[r2SCAN] Y4GaAsS2 in P2/m, monoclinic, neutral V_As, relative to the pure elements, supercell of 32 atoms: energy of formation = 3.88 eV
[r2SCAN+SOC] Y2Pt4Ga3Si in C222: density of states N(E) averaged over approximately E_F ± 0.4 eV = 0.397 states/eV per atom
[r2SCAN] HfPd2Au6 in C2/m, monoclinic: calculated band gap E_g = 0.00 eV
[PET-MAD-S 1.6 (machine-learned potential)] ScNbB3 in Cmcm, orthorhombic, (001) surface, slab thickness = 7.8 Å: surface energy σ = 3.39 J m-2